DFT results

Within r2SCAN+D3(BJ), orthorhombic lithium gallium selenide [Pccm] (Pccm ordered phase, 50% dissimilar pairs) is found to have a formation energy of -0.95 eV per atom.
hexagonal La$_{2}$AuCdSi$_{2}$ (lanthanum gold cadmium silicide) [P-6m2] was studied in vdW-DF-cx (remark: doubtful: it includes the strain energy of another functional's geometry), where its formation energy equals -0.68 eV per atom.
tetragonal intermetallic IrRu$_{8}$ [I4/mmm] was studied in DFT (r2SCAN), where its formation energy equals 0.08 eV per atom.
Within hybrid DFT (HSE06), hexagonal SrPtO$_{3}$ (strontium platinum oxide) [P6$_{3}$22] is found to have a formation energy of -1.58 eV per atom.
Within PET-OMat-S (machine-learned potential), CsUAuSe3 [Cmcm] is found to have a formation energy of -1.03 eV per atom.
Within BEEF-vdW, HfTiMo2O10 [P-1] (remark: doubtful: it includes the strain energy of another functional's geometry) is found to have a formation energy of -2.54 eV per atom.
tetragonal LiCd$_{2}$AlSe$_{4}$ (lithium cadmium aluminum selenide) [I-4] was studied in hybrid DFT (HSE06), where its formation energy equals -1.00 eV per atom.
Within optB88-vdW, La4PdCuZn2 [P-6m2] (remark: doubtful: it includes the strain energy of another functional's geometry) is found to have a formation energy of -0.34 eV per atom.
Within SevenNet-0 (machine-learned potential), monoclinic intermetallic Co$_{3}$Ag$_{4}$Cu [P2/m] is found to have a formation energy of 0.39 eV per atom.
Within DFT (LDA), tetragonal ordered Hf$_{0.5}$Ti$_{2.5}$Sn$_{2}$ [P4/m] (remark: doubtful: it includes the strain energy of another functional's geometry) is found to have a formation energy of -0.32 eV per atom.
Ca2MoO5 [I4mm] was studied in hybrid DFT (HSE06), where its formation energy equals -2.49 eV per atom.
Within hybrid DFT (HSE06), orthorhombic intermetallic MnFe$_{2}$CoNi [Fmm2] (remark: doubtful: it includes the strain energy of another functional's geometry) is found to have a formation energy of 0.21 eV per atom.
monoclinic CrPS$_{3}$ [C2/m] was studied in DFT (r2SCAN) (remark: doubtful: it includes the strain energy of another functional's geometry), where its formation energy equals -0.53 eV per atom.
Within PET-OMat-S (machine-learned potential), hexagonal HfIr$_{6}$Ge$_{6}$ (hafnium iridium germanide) [P6/mmm] is found to have a formation energy of -0.19 eV per atom.
tetragonal SrYF$_{5}$ (strontium yttrium fluoride) [P4/mmm] was studied in DFT (LDA) (remark: doubtful: it includes the strain energy of another functional's geometry), where its formation energy equals -4.29 eV per atom.
Within hybrid DFT (HSE06), tetragonal intermetallic Co$_{3}$Ni$_{5}$ [P4/mmm] (remark: doubtful: it includes the strain energy of another functional's geometry) is found to have a formation energy of -0.07 eV per atom.